Calculated properties

compound, symmetry, case, method, remark, result
amorphous InGaZnO₄ (a-InGaZnO₄), -, "O atom (bonded to 1 In, 1 Ga and 1 Zn; 3.47 Å from the defect) at an O vacancy (charge +2; the missing O was bonded to 2 In and 2 Ga; nearest metals In at 2.2 Å, Ga at 2.3 Å, Ga at 2.4 Å, In at 2.7 Å and Ga at 3.3 Å)", r2SCAN meta-GGA, "not checked against measurements; a learned potential made the glass; without the cell's charged background, about 0.2 eV higher per unit of positive charge; with the core hole its sign may differ", initial-state O 1s binding energy relative to the average for oxygen in the defect-free film 0.21 eV; change in the atom's initial-state O 1s binding energy on introducing the defect 0.25 eV
(N_O + F) near the a-SiO₂/a-InGaZnO₄ interface (model 2), -, "within non-crystalline InGaZnO₄, 3.5 Å from interface no. 1", r2SCAN meta-GGA, one site in one model; the glass itself may hold the carrier; includes a wider rearrangement of the stack; an unsure charge correction; its depth differs with its charge; the same calculation in HSE06 missed its lab check, (+4/-2) charge transition level above the VBM of amorphous InGaZnO₄ 1.33 eV
"aqueous conversion of [Sc(SO4)2(H2O)4]⁻ (pentagonal bipyramidal, singlet, ligand bound by 3 sulfuryl O) to [Sc(SO4)2(H2O)4]⁻ (octahedral, singlet, ligand bound by 2 sulfuryl O)", -, "ligand, in any protonation state: sulfate", LC-ωPBE-D3(BJ)/SMD//B3LYP-D4 with no outer waters, not checked against measurements, "standard Gibbs energy change (ΔG°, 25 °C) 3.6 kJ/mol"
additional S atom in a-Ti₃₅Si₂₂N₄₃, -, "in one cell, at the highest saddle of the easiest endless path, with nearby atoms Ti 2.26, Ti 2.28, Ti 2.33, Ti 2.33, N 2.38, Ti 2.38 Å away, without zero-point energy", r2SCAN meta-GGA, "not checked against measurements; a site's energy may be too low, if the glass itself settled; a most stable site has a host atom moved to another place, and a lower one may have been missed; for H in metallic glasses such barriers are mostly above the measured ones; a learned potential made the glass", diffusion energy barrier 3.58 eV
MoCp2Cl2 adsorbed on Mo(110) precovered with 3.4 C2H5 per nm², -, lateral cell area: 1.75 nm², rev-vdW-DF2, an adsorbed state may be short-lived; it may split as it lands, "d(C_ads–Mo_surf), shortest 2.27 Å; d(H_ads–Mo_surf), shortest 2.04 Å; d(Cl_ads–Mo_surf), shortest 2.59 Å; largest C-C bond length inside the adsorbate 1.50 Å; r_max(Mo–C), adsorbate-internal bonds 2.47 Å; r(C–H) within the adsorbate 1.15 Å"
aqueous-phase Si–O bond scission by HF + H₃O⁺ in the SiO₂ model cluster Si(OH)₃-OSi(OSiH₃)₃, -, "explicit solvation by 3 extra waters, 1 molar etchant in preassociated form, associative channel", r²SCAN-D4/SMD//B3LYP-D4, this method missed its lab check; the change with temperature is unreliable, lg(k/s⁻¹) per bond from Eyring theory at 80 °C and c(preassociated etchant) = 1 mol/L 2.3
"Si(001)/SiO₂ interface, model 3", -, "Si dangling bond (backed by three Si, a centre of the Pb family) near the interface, 0.9 Å into the Si from interface 1, total charge 0, reaction: Si-H + HCl → Si-Cl + H2", HISS, one path at one site in one model; not checked against measurements, "forward activation energy 1.09 eV; reverse energy barrier 1.83 eV; reaction energy, ΔE -0.74 eV"
rock salt Zn0.67Mg0.33O with Si on 2.08% of the cation sites and compensating vacancies on 2.08% of the cation sites, -, "stress-free, one quasi-random Zn30Mg16SiO48 cell", r²SCAN+rVV10, -, mean Bader charge on Zn atoms 1.33 e; mean Bader charge on Mg atoms 1.75 e; mean Bader charge on Si atoms 3.29 e; mean Bader charge on O atoms -1.48 e
the second transition state in the aqueous cleavage of the Mo-O bond of MoO2(OH)-OMoO2OH (a cluster model of MoO3) by HBr, -, "3 further explicit waters, etchant at 1 mol/L, its parts already together, a path on which the metal first binds the new group; at this point: Mo-O breaks", ωB97M-V/SMD//B3LYP-D4, the vibrations don't confirm a saddle, Mo-O Wiberg bond order (bond to the leaving group) 0.04; leaving-oxygen IAO charge -0.59 e
clean Ir(111) surface, -, "band of the antisymmetric N-C stretch of CH3 bonded to N (mixed with the rock of CH3 bonded to N; the lower in wavenumber of 2 such; 3 modes per cell) at the reacting site after the step Hf(NMe2)4 → Hf(NMe2)3* + NMe2*, A_cell = 1.0 nm²", rev-vdW-DF2, not checked against measurements; the product may have lower forms, infrared intensity per cell for polarization perpendicular to the surface 0.2 km/mol
"surface reaction CH₃N(CH₃)CH₂CH₂NCH_ads → CH₃N(CH₃)CH₂CH₂N_ads + CH_ads on Ni₂Al₃(101̄1), Al termination", -, -, rev-vdW-DF2, -, "breaking C-N bond distance at the TS 2.20 Å; modulus of the imaginary harmonic frequency of the transition structure on a rigid slab 285 cm-1; Q_ads^TS (Bader, net) -3.03 e; ZPE correction to the forward barrier -0.08 eV"
amorphous indium-zinc oxide (1:2 In:Zn), -, "In atom (neighbours O at 2.09, 2.17, 2.17, 2.17 and 2.39 Å; H at 1.92 Å; nearest metal Zn at 2.86 Å; 1.92 Å from the defect) at interstitial H (charge -1; as H on metal; nearest metals In at 1.9 Å, In at 2.0 Å, Zn at 2.8 Å, In at 2.9 Å and Zn at 3.1 Å)", r2SCAN meta-GGA, "such values missed their lab check, which had only other elements; a learned potential made the glass; usually not the lowest form at this charge; the sign means little, as η is near 1", C_Q (e²qQ/h) of ¹¹⁵In -179 MHz; electric-field-gradient (EFG) asymmetry η 0.92
SiCl₄* on Si-terminated TaSi₂(101̄2) precovered by CH₃O* at 6.5 nm⁻², -, lateral cell area: 1.53 nm², r²SCAN+rVV10//rev-vdW-DF2, the same calculation in rev-vdW-DF2 missed its lab check on clean surfaces, "adsorption energy, with more negative values meaning stronger binding -0.33 eV; adsorption energy penalty vs. the clean surface (positive = weaker binding) 0.09 eV"
amorphous indium-zinc oxide (1:3 In:Zn), -, "O atom (bonded to 1 In and 3 Zn; 3.02 Å from the defect) at an O vacancy with one H 3.4 Å away (charge -1; as H on metal; the missing O was bonded to 3 In and 1 Zn; the metals nearest to the vacant site are In at 1.7 Å, Zn at 2.0 Å, Zn at 2.2 Å, Zn at 2.7 Å and Zn at 3.0 Å)", r2SCAN meta-GGA, "such values missed their lab check; a learned potential made the glass; it may ionize in a larger cell; metals trap two of the electrons, and in HSE06 such forms are almost never as stable as charge +1", NQCC C_Q for ¹⁷O -2.36 MHz; electric-field-gradient (EFG) asymmetry η 0.34
amorphous In-Ga-Zn oxide (In:Ga:Zn = 1:3:6), -, "O atom (bonded to 1 In, 1 Ga and 2 Zn; 3.97 Å from the defect) at interstitial H (charge -1; as H on metal; nearest metals Zn at 1.6 Å, Zn at 1.8 Å, Zn at 2.6 Å, Ga at 2.9 Å and Ga at 3.4 Å)", HSE06 on r²SCAN geometries, such values missed their lab check; a learned potential made the glass; usually not the lowest form at this charge; includes a lasting rearrangement of the glass, NQCC C_Q for ¹⁷O 4.49 MHz
β-Si₃N₄, -, "Hf-Mg pair (Hf_{Si}–Mg_{Si}), charge -1, spin 1/2, about Cs symmetry, nucleus: N with 3 Si at 1.75 to 1.77 Å, 2.86 Å from the atom with the most spin, mean of 2 alike", HSE06 hybrid DFT, -, ¹⁴N isotropic hyperfine coupling constant 6.79 MHz; dipolar hyperfine coupling T of ¹⁴N (A∥ = A_iso + 2T) 4.52 MHz; e²Qq/h (¹⁴N) -1.43 MHz; EFG asymmetry (V_xx − V_yy)/V_zz 0.19; integrated spin magnetization in the atom's Voronoi volume 0.078 electrons; PAW-sphere s spin population of the atom 0.003 electrons
second transition state in the aqueous cleavage of the Si-Si bond of SiH(OH)2-SiH3 (a cluster model of silicon) by water (helped by NH3), -, "3 further explicit waters, etchant at 1 mol/L, associative path; at this point: H transfer", B3LYP-D4/C-PCM, -, interatomic distance r(Si-Si) for the bond to the departing group 2.355 Å; imaginary frequency magnitude 808 cm-1
Si-I, -, "K on a lattice site (K_{Si}), neutral defect with 1 unpaired electron, potassium relaxed off-center", PBEsol (partly with r²SCAN force constants) + T-matrix and Boltzmann transport, "the same calculation in r2SCAN missed its lab check; leaves out scattering by the defect's spin or reorientation; rough, as it's largely extrapolated to long waves; from a small supercell, whose images affect the defect strongly; rough, as an atom is too loosely held to be harmonic; rough, as it relaxed to another structure than r2SCAN's; that move may be an artifact of one k-point; sensitive to a small gap between the defect's levels", phonon thermal conductivity at 300 K and a defect density of 1 × 10²¹ cm⁻³ 12.0 W/(m·K)
a-HfO₂ (6.7 F/nm²), -, "Si atom (bonded to H and 3 C) of intact adsorbed SiHMe3, coverage 0.84 × 10¹⁴ cm⁻²", PBEsol ΔSCF on r²SCAN+rVV10 geometries, "not checked against measurements; one small patch, and a learned potential made the glass; the surface is metastable, as it has a lower form", core-level Si 2p3/2 binding-energy shift (relative to Si bonded to H and 3 C in gaseous SiHMe3) 0.30 eV
amorphous In₂O₃ (a-In₂O₃), -, "O atom (bonded to 4 In at 2.07 to 2.38 Å), quenched structure 6, no defects", r²SCAN with semicore states, such values missed their lab check; a learned potential made the glass, NQCC C_Q for ¹⁷O 2.82 MHz
Co(iPr-amd)2 adsorbed on Co/Si-terminated CoSi(100) precovered with 2.6 CH3 per nm², -, "1.56 nm² cell, iPr-amd: N,N'-diisopropylacetamidinate", r²SCAN+rVV10//rev-vdW-DF2, "the same calculation in rev-vdW-DF2 missed its lab check on clean surfaces; a bond is so stretched that an adsorbate may be little more than its pieces; the energy of spin polarization is rev-vdW-DF2's; the slab's lower magnetic state isn't used; may be bound too weakly, as this method favours another spin", "adsorption energy, with more negative values meaning stronger binding -2.76 eV"
"polar orthorhombic (Pca21) HfO2 with Ca on 3.12% of the cation sites, compensating vacancies on 1.56% of the O sites and uncompensated vacancies on 1.56% of the O sites", -, "stress-free, one quasi-random Hf31CaO62 cell", r²SCAN+rVV10, -, "Z*(Ca), mean 2.61 e; Z*(Hf), mean 5.12 e; Z*(O), mean -2.60 e"
the reaction SiCl2I2* → SiClI2* + Cl* on Si-terminated ZrSi2(021) (axes c < a < b), -, -, optB88-vdW//rev-vdW-DF2, "the same calculation in rev-vdW-DF2 missed its lab check; the path may rise further; only an estimate, as no saddle converged", forward activation barrier from the adsorbed reactant 0.09 eV; E_TS relative to the gas-phase reactant -0.69 eV
non-crystalline WO₃, -, "reaction W-O + H2S → W-SH + H-O of one molecule with one W-O bond, lowest located in a site search for this bond type", PBE0-D3(BJ) on r²SCAN+rVV10 geometries, "the same calculation in r2SCAN+rVV10 missed its lab check on reaction energies; a learned potential made the glass; its cells are open ones, with large voids; the search is unsure in glasses with a metal; the attacked bond doesn't fully break", energy of the product minus that of the free molecule plus the empty glass -1.14 eV
AlRu, Pm3̄m, "H_i-O_i defect pair, CsCl-type, 108 sites, 2.42 Å separation, no host atom shared as a neighbour, H surrounded by 2 Ru and 2 Al, O by 2 Al and 2 Ru", PBEsol on rescaled r²SCAN geometries, not checked against measurements, binding energy (positive for attraction) -0.211 eV
amorphous Ga-Zn oxide (Ga:Zn = 1:1), -, "Zn atom (neighbours O at 2.02, 2.02 and 2.08 Å; H at 1.58 Å; nearest metal Ga at 2.84 Å; 1.58 Å from the defect) at interstitial H (charge -1; as H on metal; nearest metals Zn at 1.6 Å, Zn at 1.8 Å, Ga at 3.1 Å, Ga at 3.2 Å and Zn at 3.3 Å)", LAK ΔSCF on r²SCAN geometries, "not checked against measurements; a learned potential made the glass; usually not the lowest form at this charge; without the cell's charged background, about 0.2 eV higher per unit of positive charge", "Zn 2p chemical shift in binding energy, referenced to the average of all Zn sites in the defect-free film 0.56 eV"
amorphous oxide with a metal composition of In:Ga:Zn = 1:4:1, -, "O atom (bonded to 3 Ga at 1.86 to 2.05 Å), quenched structure 8, no defects", LAK on r²SCAN geometries, such values missed their lab check; a learned potential made the glass, NQCC C_Q for ¹⁷O 4.85 MHz
reaction Ti(N(CH₃)₂)3* → Ti(N(CH₃)₂)2* + N(CH₃)₂* on Si/Ti-terminated Ti₅Si₃(0001), -, -, r²SCAN+rVV10//rev-vdW-DF2, "the same calculation in rev-vdW-DF2 missed its lab check; run without spin, with rev-vdW-DF2's change with spin added; the program warned about an electronic state", forward activation barrier from the adsorbed reactant 0.45 eV
gas-phase reaction Mo(CO)5(PF3) → Mo(CO)5 + PF3, -, -, a collision-limit estimate on r²SCAN-D4//PBE0-D3(BJ), not checked against measurements, "maximum possible log10 k∞ at 200 °C, k∞ in s⁻¹ 1.8; maximum possible log10 k∞ at 300 °C, k∞ in s⁻¹ 4.8; maximum possible log10 k∞ at 400 °C, k∞ in s⁻¹ 6.8"
gaseous SiF(NHMe), -, name: fluoro(methylamido)silicon, binary-encounter-Bethe (BEB) theory on Hartree-Fock orbitals with an ωB97M-V threshold, this method missed its lab check, peak electron-impact TICS 8.74 Å²
bilayer CaI₂ with parallel AbC AbC stacking, -, "stacking sequence read from the bottom up, capital letters denote anions", r²SCAN+rVV10, not checked against measurements, VBM at Γ relative to the vacuum level above -7.004 eV; layer 1 character of the valence-band maximum (bottom layer = 1) 50 %; layer 2 character of the valence-band maximum (bottom layer = 1) 50 %; M-point conduction-band minimum (CBM) measured from the upper-surface vacuum level -2.766 eV; CBM weight on layer 1 from the bottom 50 %; CBM weight on layer 2 from the bottom 50 %
amorphous indium-zinc oxide (5:1 In:Zn), -, "O atom (bonded to 3 In and 1 Zn; 2.75 Å from the defect) at an O vacancy with one H 2.8 Å away (charge -1; as H on metal; the missing O was bonded to 3 In; the metals nearest to the vacant site are In at 1.5 Å, In at 1.9 Å, In at 2.3 Å, In at 2.8 Å and In at 3.4 Å)", r2SCAN meta-GGA, "not checked against measurements; a learned potential made the glass; metals trap two of the electrons, and in HSE06 such forms are almost never as stable as charge +1; without the cell's charged background, about 0.2 eV higher per unit of positive charge; with the core hole its sign may differ", initial-state O 1s binding energy relative to the average for oxygen in the defect-free film 0.03 eV; change in the atom's initial-state O 1s binding energy on introducing the defect -0.35 eV